Nb2AuN in Cmcm
functional: r2SCAN meta-GGA
remark: metallic, and in good metals electrons carry most of the heat
Pugh's ductility index (B/G): 2.99
longitudinal wave speed cL: 5.21 km/s
vt: 2.50 km/s
average sound velocity: 2.82 km/s
θD: 345 K
minimum phonon thermal conductivity: 0.96 W/mK

LiSn in P2/m
functional: r2SCAN meta-GGA
small-sphere absorption in water over the 400–700 nm range: 13 μm²/μm³
small-sphere absorption in water over the 700–1350 nm range: 3.4 μm²/μm³

AlGaV in Cmmm
functional: r2SCAN meta-GGA
Ga NQCC (absolute value): 27.6 MHz
position of the highest-frequency peak in the gallium NQR spectrum: 15.0 MHz
zz component of the Al electric-field-gradient tensor in its principal axis system: -1.96 ×10²¹ V/m²
(Vxx − Vyy)/Vzz at the Al site: 0.75
Al NQCC (absolute value): 6.96 MHz
position of the highest-frequency peak in the aluminum NQR spectrum: 1.92 MHz

Al2FeO6Sn in P1
functional: r²SCAN+U
E_hull: 80 meV per atom
density: 5.45 g cm⁻³
heat of formation with spin-orbit effects included: -2.510 eV/atom